The reaction Ge* + NbF5(g) → [1 Nb in Ge's place, with 1 F adsorbed]* + GeF4(g) at a top Ge atom (originally bonded to 5 O) on uncovered (110) surface of GeO2 in the rutile structure (surface area of 1.43 nm² per cell) was studied in RPBE//r²SCAN+rVV10 (remark: not checked against measurements; sensitive to the slab's thickness), where its ΔE of the conversion reaction equals 0.08 eV.
Within HSE06-D3(BJ)//r²SCAN+rVV10, the reaction Ti* + WCl6(g) → [1 W in Ti's place, with 2 Cl adsorbed]* + TiCl4(g) at a top Ti atom (originally bonded to 5 O) on clean anatase TiO2 (101) slab (surface area of 1.55 nm² per cell) (remark: not checked against measurements) is found to have a ΔE of the conversion reaction of -1.52 eV.
The reaction Sn* + 2 In(CH3)3(g) → [2 In in Sn's place, with 2 CH3 adsorbed]* + Sn(CH3)4(g) at a top Sn atom (originally bonded to 5 O) on uncovered (110) surface of SnO2 in the rutile structure (surface area of 1.29 nm² per cell) was studied in r²SCAN+rVV10 (remark: not checked against measurements; a state may be metastable; sensitive to the slab's thickness), where its ΔE of the conversion reaction equals -4.40 eV.
The reaction Ca* + ZrCl4(g) → [1 Zr in Ca's place, with 2 Cl adsorbed]* + CaCl2(g) at a top Ca atom (originally bonded to 5 O) on clean CaO(100) (surface area of 1.37 nm² per cell) was studied in HSE06-D3(BJ)//r²SCAN+rVV10 (remark: not checked against measurements), where its ΔE of the conversion reaction equals -2.55 eV.
The reaction Zr* + 2 Al(C2H5)3(g) → [2 Al in Zr's place, with 2 C2H5 adsorbed]* + Zr(C2H5)4(g) at a top Zr atom (originally bonded to 6 O) on bare monoclinic ZrO2(-111) (1.33 nm² cell) was studied in HSE06-D3(BJ)//r²SCAN+rVV10 (remark: not checked against measurements; a state may be metastable), where its ΔE of the conversion reaction equals -0.85 eV.